First-principles data

## AlH(N(CH3)2)2 on the Al-terminated NiAl(100) surface
rev-vdW-DF2 results
shortest Al_ads–Al_surf distance: 2.54 Å
shortest N-Al distance (adsorbate N, surface Al): 2.01 Å
d_max(Al-N) within the adsorbate: 2.02 Å
d_max(C-N) within the adsorbate: 1.49 Å
Al–H bond length in the adsorbate: 1.61 Å

## atomic Al adsorbed on Al-terminated Al3Ta(110) precovered with 17.2 Al per nm², A = 1.4 nm²
rev-vdW-DF2 results
shortest Al_ads–Al_surf distance: 2.75 Å